Computed values

PBEsol on HSE06 bands+SOC gives TiSiC2 in No. 115 (-2% isotropic strain within the (110) plane) (remark: doubtful) a hole mobility μ_h at 300 K (averaged over directions) of 127.3 cm²/(V s), a mean in-plane hole mobility at 300 K (plane of strain) of 132.7 cm²/(V s) and a hole mobility μ_h normal to the plane of strain at 300 K of 116.5 cm²/(V s).